r2SCAN+rVV10 predicts that an isolated Ru atom on TiN(111) capped with a complete layer of F on the lattice sites of the next N layer (remark: an idealized termination) has a shortest adatom–F bond length at the saddle point of the hop with the lowest activation energy of 1.99 Å, a transition-state height above the clean surface's topmost atom, for the lowest-barrier hop of 0.71 Å, a Bader charge at the saddle point of the lowest-barrier hop of -0.12 e and a magnitude of the adatom's Hirshfeld spin moment at the transition state of the lowest-barrier hop of 0.00 Bohr magnetons.